DFT results

| crystal | space group | case | method | remark | result |
|---|---|---|---|---|---|
| 2H-tantalum(IV) selenide | - | I at the Se position, 1 in every 16 substituted | HSE06+D3(BJ) | doubtful: the cells may differ in a second way, such as a distortion that only some of them made, so their differences needn't come from the stated change | density of states within about 0.4 eV of the Fermi energy 0.378 states/eV per atom |
| Ba3ReO6 | I4/m, #87 | - | DFT (r2SCAN) | - | density of states within about 0.4 eV of the Fermi energy 0.315 states/eV per atom; spin polarisation of the electronic states near the Fermi level 86.74 %; highest spin magnetic moment among all atomic sites 0.535 μ_B |
| ScZnSn | Pnma, #62 | neutral Zn monovacancy, 24 atoms per supercell | DFT (r2SCAN) | - | density of states within about 0.4 eV of the Fermi energy 0.494 states/eV per atom |
| Zr4RhGe | I422 | - | HSEsol | - | density of states within about 0.4 eV of the Fermi energy 0.752 states/eV per atom |
| TaSi2 | P3112 | Ru substituting for Ta, 1 in 9 | DFT (PBEsol) | - | density of states within about 0.4 eV of the Fermi energy 0.284 states/eV per atom |
| 2H-TaS2 | P63/mmc | Rh substituting for Ta, 1 in 8 | r2SCAN+D3(BJ) | doubtful: the cells may differ in a second way, such as a distortion that only some of them made, so their differences needn't come from the stated change | density of states within about 0.4 eV of the Fermi energy 0.366 states/eV per atom |
| LaIr2Zn2B | P4/mmm | neutral La vacancy, 24-atom cell | DFT (PBEsol) | - | density of states within about 0.4 eV of the Fermi energy 0.350 states/eV per atom |
| Mn4Fe3CoAl4 | I4mm | - | N12 | - | density of states within about 0.4 eV of the Fermi energy 0.919 states/eV per atom; spin polarisation of the electronic states near the Fermi level 7.18 %; highest spin magnetic moment among all atomic sites 1.868 μ_B; mixing energy relative to MnFeAl and MnCoAl in the P4/nmm structure -9.219 meV atom⁻¹ |